First-principles data

A neutral native Ge interstitial (Geᵢ) in triclinic SiGe (P1) (48-atom host supercell) was studied in r2SCAN meta-GGA, where its largest shift of a host atom equals 0.171 Å.
Within DFT (PBE), a neutral H interstitial (Hᵢ) in hexagonal NbSiC₂ (P6₃mc) (32-atom host supercell) is found to have a largest shift of a host atom of 0.042 Å.
Within DFT (PBEsol), a neutral native Ru interstitial (Ruᵢ) in orthorhombic Co₂NiRuSi₈ (Fmmm) (24-atom host supercell) is found to have a largest shift of a host atom of 0.138 Å.
A neutral C interstitial (Cᵢ) in orthorhombic Hf₂TiWSi₈ (C222) (24-atom host supercell) was studied in DFT (PBE), where its largest shift of a host atom equals 0.412 Å.